DFT results

tetragonal GaInB2N4 in I-42m | PET-OMat-S (machine-learned potential) | lowest zone-centre optic mode frequency (negative when imaginary) 194.0 cm^-1
orthorhombic ZnCd3Te3S in Pmm2, -2% uniaxial strain along [001] | DD-RSH-CAM+SOC | computed band gap 1.4 eV
Ba2Ta2O7 in Imma | PBEsol | computed band gap 3.0 eV
orthorhombic WMnB4 in Immm | PBEsol+SOC | density of states within about 0.2 eV of the Fermi energy 0.491 states/eV per atom | highest spin moment of any atom 2.570 Bohr magnetons | maximum absolute local orbital moment 0.019 Bohr magnetons